Simulation summary

- tetragonal Ta3Se2 (space group I4/mmm): r2SCAN+rVV10 net magnetization 0.00 μ_B/atom
- trigonal Mg3Ge3Se4S2 (space group P-3m1): HSE06+D3 net magnetization 0.00 μ_B/atom
- rhombohedral Sc3AsSe (space group R3m): DFT-r2SCAN (remark: the magnetic order is undecided) net magnetization 0.26 μ_B/atom
- rhombohedral Ti5Sc3N8 (space group R-3m): DFT-r2SCAN net magnetization 0.00 μ_B/atom
- triclinic V2Si2O7 (space group P-1): r2SCAN+U net magnetization 0.00 μ_B/atom
- trigonal SnCdGeP2Cl2 (space group P3m1): r2SCANh net magnetization 0.00 μ_B/atom
- orthorhombic IrSbS3 (space group Pnma): DFT-r2SCAN net magnetization 0.00 μ_B/atom
- triclinic ordered Mg0.125Cd0.875Te2 (space group P-1): DFT-r2SCAN net magnetization 0.00 μ_B/atom